First-principles data

HSE06 hybrid DFT predicts that N$_2$H$_8$AtCl in F-43m, #216 (remark: doubtful: it includes the strain energy of another functional's geometry) has a ΔE$_{mix}$ vs. P-43m NH$_4$At and P-43m NH$_4$Cl of 24.62 meV atom⁻¹.